Compound	Symmetry	Case	Theory	Result
ordered Mg0.75Zn0.25O	P3m1, #156	under uniaxial strain of -1% in the [0001] direction	PBEsol0	computed smallest direct gap 4.498 eV
WMoRuNi	Pmmm, #47	-	HSE06	lowest optical phonon at the zone centre (negative if imaginary) 128.3 cm⁻¹
Al3BP3As	Pmm2, #25	-	HSE12	computed band gap 1.66 eV
Mg2Zn3Se4Te	R3m	-3.6% uniaxial strain along [1-100], other dimensions held	SevenNet-l3i5 (machine-learned potential)	energy relative to the unstrained cell 7.858 meV/atom; uniaxial stress, positive in tension -2.669 GPa